Simulation summary

According to r2SCAN+rVV10//rev-vdW-DF2, *CH2NH → *CH2 + *NH on β-Mo2N(001) (Mo/N-terminated) (remark: not checked against measurements) has an energy change of the surface reaction, each species adsorbed on its own of -0.25 eV.

At the binary-encounter-Bethe (BEB) theory on Hartree-Fock orbitals with an ωB97M-V threshold level, gaseous Rh(acac)2 (name: bis(acetylacetonato)rhodium) (remark: not checked against measurements; Hartree-Fock's electronic state may differ from DFT's) shows an electron-impact total ionization cross section (TICS) at 50 eV of 29.4 Å², an electron-impact total ionization cross section (TICS) at 70 eV of 32.1 Å², an electron-impact total ionization cross section (TICS) at 100 eV of 32.1 Å², an electron-impact total ionization cross section (TICS) at 200 eV of 26.6 Å², an electron-impact total ionization cross section (TICS) at 500 eV of 16.2 Å² and an electron-impact total ionization cross section (TICS) at 1000 eV of 9.94 Å².

At the rev-vdW-DF2 level, splitting of Al(CH3)3F* into co-products Al(CH3)2F* and CH3* on the (321) face of molybdenum (remark: this method missed its lab check; a bond is so stretched that an adsorbate may be little more than its pieces; the barrier may be far too high, as the path may not begin at the reactant's lowest pose; the path may not begin at the reactant's pose) shows an activation barrier relative to the adsorbed reactant of 0.40 eV.

At the r2SCAN meta-GGA level, layered hexagonal ZnO doped with 16.7 cat% Mg, held flat (Zn40Mg8O48 SQS supercell, one configuration, coherent with wurtzite (0001) at -1% biaxial strain) (remark: not checked against measurements) shows a lattice constant a of 3.208 Å and a lattice constant c of 4.922 Å.

According to ωB97X-D3(BJ), gaseous V(O)H3 (name: trihydridooxovanadium) has a zero-point energy correction of 0.625 eV, a lowest harmonic vibrational wavenumber of 579 cm⁻¹ and a highest harmonic frequency of 1925 cm⁻¹.

At the PBEsol + Boltzmann transport with a constant mean free path level, tetragonal Ba2Nb5O9 (space group P4/mmm) (DFT-r2SCAN optimised crystal structure) (remark: not checked against measurements) shows a transverse orbital magnetoresistance Δρ/ρ at Bλ = 100 T nm (averaged over three axes) of 0.87 %, a transverse orbital magnetoresistance Δρ/ρ at Bλ = 1000 T nm (averaged over three axes) of 49 %, a longitudinal orbital MR ratio [ρ(B) − ρ(0)]/ρ(0) at Bℓ = 100 T nm, three-axis mean of 0.10 % and a longitudinal orbital MR ratio [ρ(B) − ρ(0)]/ρ(0) at Bℓ = 1000 T nm, three-axis mean of 1.2 %.

At the B2GP-PLYP-D3(BJ)//ωB97X-D3(BJ) level, the gas-phase ion-pair process e⁻ + NiPr2 → CH3CHNCH(CH3)2⁺ + CH3⁻ + e⁻ (parent molecule: diisopropylaminyl radical) (remark: not checked against measurements) shows a reaction threshold energy from thermochemistry at 0 K of 9.19 eV.

At the HSE06 on r2SCAN geometries level, a Zn atom (bonded to 4 O; 3.59 Å from the defect) at an O vacancy holding one H (charge -1; as H on metal; the missing O was bonded to 2 In and 1 Zn; nearest metals In at 2.1 Å, In at 2.1 Å, Zn at 2.2 Å, Zn at 2.7 Å and Zn at 3.6 Å) in amorphous InGaZnO4 of low density (4.75 g/cm³) (remark: such values missed their lab check; a learned potential made the glass; metals trap two of the electrons, and in HSE06 such forms are almost never as stable as charge +1) shows a nuclear quadrupole coupling constant C_Q of ⁶⁷Zn of 11.8 MHz.

At the scalar-relativistic Hartree-Fock level, the C–Cs pair (neutral atoms, isolated) (lowest state found, impact parameter b = 0, vs. Ecm) (remark: not checked against measurements) shows a turning-point distance for a collision energy of 1 eV of 2.024 Å, a turning-point distance for a collision energy of 3 eV of 1.842 Å, a turning-point distance for a collision energy of 10 eV of 1.488 Å, a turning-point distance for a collision energy of 30 eV of 1.213 Å, a turning-point distance for a collision energy of 100 eV of 0.927 Å and a turning-point distance for a collision energy of 300 eV of 0.667 Å.

According to HSE06 hybrid DFT, C substituting for Se in γ-indium monoselenide (space group R3m) (at the 3a Wyckoff position with 3 In nearest neighbours, average distance 2.65 Å) has a (-1/0) thermodynamic transition level above the valence band edge of 0.25 eV and a (-1/0) thermodynamic transition level below the conduction band edge of 0.90 eV.

According to ωB97M-V/C-PCM//B3LYP-D4, the Si(OH)-Si + OH⁻ reaction in water (Si–Si cleavage below the dimer, H-capped Si9 cluster of Si(100)) (microsolvated by 3 extra waters, 1 mol/L etchant, associative route) (remark: this method missed its lab check) has a product-complex free energy at 25 °C, referenced to the free reactants of -103.4 kJ mol⁻¹.

According to r2SCAN+rVV10, a surface Co atom (bonded to 9 Co, and to Cl of the adsorbate; 0.1 Å above the adsorbate-free surface's top heavy atom; one of 7 alike) beside the adsorbed product of the step MoCl4* → MoCl3* + Cl* (earlier: MoCl5 dissociates at its bond to Cl) on adsorbate-free Co(0001) (coverage = 1.19/nm2) (remark: the product may have lower forms) has a shortest Co-Co bond distance of 2.41 Å, a longest Co-Co bond distance of 2.52 Å and a surface–adsorbate Co–Cl bond length of 2.35 Å.

According to optB88-vdW//rev-vdW-DF2, Pt(PF3)4 adsorbate on PtSi(011) with Si termination, indexed with axes b < a < c (remark: the same calculation in rev-vdW-DF2 missed its lab check) has an E_ads (negative if bound) of -0.73 eV and a formation energy referenced to solid Pt and gas-phase HF, PH3 and H2 of -8.51 eV.

At the RPBE on r2SCAN+rVV10 geometries level, one Mo atom on free-standing monolayer 1T-SnS2 with two S vacancies, one in each face and as close as they can be (remark: the same calculation in r2SCAN+rVV10 missed its lab check; a lower state that displaces an atom of the sheet isn't counted) shows a binding energy at the most stable site, relative to the free atom (positive = bound) of 4.50 eV and a lowest-energy-site energy with respect to an adatom on the pristine monolayer of -0.84 eV.

According to r2SCAN meta-GGA, GaAs (F-43m) with a substitutional tin concentration of 1.4×10²¹ cm⁻³ (6.25% of the gallium sublattice) (periodically repeated neutral dopants, lattice constants fixed at the undoped r2SCAN values, no SOC) (remark: the same calculation in HSE06 missed its lab check; the sampled k-points may miss some valleys) has an electron conductivity effective mass of 0.237 m_e and a Drude plasma frequency of 2.83 eV.

At the DFT (PBEsol) level, pseudomorphic Au on bare TiN(100) (remark: the same calculation in r2SCAN+rVV10 missed its lab check on wetting) shows an energy change per atom on transferring metal from its unstrained bulk to monolayer 1 (negative when it wets) of 0.59 eV, a Δγ for the first monolayer, bulk-metal reference of 1.05 J m⁻² and an adsorption energy per atom of the first monolayer, free-atom reference (positive = exothermic) of 3.15 eV.

According to r2SCAN-D4//ωB97X-D3(BJ), the gas-phase dissociation Ge(SiCl3)Cl3 → Ge(SiCl3)Cl2 + Cl (remark: not checked against measurements) has a bond dissociation energy at 0 K of 3.75 eV.

At the rev-vdW-DF2//r2SCAN+rVV10 level, the etch step *TiCl + HCl(g) → *TiCl-Cl + H (on 1 O) (HCl splitting its H-Cl bond) on chlorinated rutile TiO2(110) surface with 2.6 terminal and 2.6 bridging Cl atoms per nm² (1.15 nm^2 surface supercell) (remark: not checked against measurements; a higher saddle may lie on the way; includes the strain of a crowded layer; sensitive to the slab's thickness; the saddle covers only a later part of the step) shows a forward activation barrier starting from the adsorbed reactant of 0.08 eV, a TS energy relative to separated reactants of -0.47 eV and an effective barrier, defined as the largest rise from any state to a later state of 0.08 eV.

According to ωB97M-V/C-PCM//B3LYP-D4, the aqueous cleavage of the Hf-O bond of Hf(OH)3-OTi(OH)3 (a cluster model of doped or mixed HfO2) by OH⁻ (extra explicit H2O: 3, etchant: 1 mol/L, reaction type: hydrolysis) (remark: this method missed its lab check; the change with temperature is unreliable; the metal has fewer neighbors than in many solids, so may react far more easily than its film; the metal may hold too few waters; ωB97M-V's barriers on metals are below measured ones; forms with a further bridge, which can be much lower, were left out) has a decadic logarithm of the Eyring–Polanyi rate per bond in s⁻¹ at 80 °C with etchant at 1 mol dm⁻³ of 0.1.

According to ωB97M-V//ωB97X-D3(BJ), the gas-phase abstraction Ir(EtCp)(cod) + H → Ir(cyclo[CH2CH2CHCHCH2CHCHCH])(EtCp) + H2 (cod: 1,5-cyclooctadiene) has an Eckart tunnelling correction κ for the highest-energy TS at 100 °C of 2.9, an Eckart tunnelling correction κ for the highest-energy TS at 200 °C of 2, an Eckart tunnelling correction κ for the highest-energy TS at 300 °C of 1.6 and an Eckart tunnelling correction κ for the highest-energy TS at 400 °C of 1.4.

According to TASK, an N dangling bond (backed by three Ga) near the interface of Si3N4 on the polar faces of Al0.25Ga0.75N (1.0 Å into the Al0.25Ga0.75N from interface 2, the N face, (000-1), of Al0.25Ga0.75N against Si3N4) (remark: one site in one model; the same calculation in HSE06 failed its lab check on Si and SiC) has a trap energy ET − EV for the 0/-1 transition, with respect to the Al0.25Ga0.75N valence band of 1.12 eV.

According to DFT (PBEsol), (Ga, La)-codoped w-AlN with Ga on 8.33% and La on 8.33% of cation sites (zero pressure, one Al40Ga4La4N48 SQS) has an ε⊥^S (static, E ⊥ c) of 10.35 and a static dielectric constant along c at fixed strain of 12.05.

According to r2SCAN+rVV10, the etch step (*Si)2(*SiH)SiH + Cl2(g) → (*Si)(*SiH)SiHCl + *SiCl (Cl2 breaking the Si-Si back bond) on Si(100)-(2×1), with one H on each dimer atom (1.18 nm² cell) (remark: other bonds change too) has a ZPVE correction to ΔE_rxn (product relative to separated reactants) of 0.04 eV.

According to r2SCAN+rVV10, the etch step (*Ge)2SiCl2 + HCl(g) → (*Ge)SiCl3 + *GeH (HCl breaking the Si-Ge back bond; once the site has reacted with 1 HCl) on chlorine-passivated Si0.5Ge0.5(100)-2×1 surface with a single Cl bonded to every dimer atom (site: Si, initial bonds: Cl 2.05 Å, Cl 2.07 Å, Ge 2.40 Å, Ge 2.41 Å, bond broken: 2.41 Å, cell area: 1.22 nm²) (remark: includes the strain of a crowded layer; one random arrangement of the alloy; other bonds change too) has a ZPE correction to ΔE_rxn (product relative to separated reactants) of 0.03 eV.